Q: What does DFT (r2SCAN) give for monoclinic Ti3O5 (#12) (wavelength: 633, thickness: 10)?
A: The reflectance at 633 nm is 37 %, the plasmonic quality −ε1/ε2 at 633 nm is 0.00, the lightness L* is 59, the redness a* is 9, the yellowness b* is 20 and the chroma C* is 22.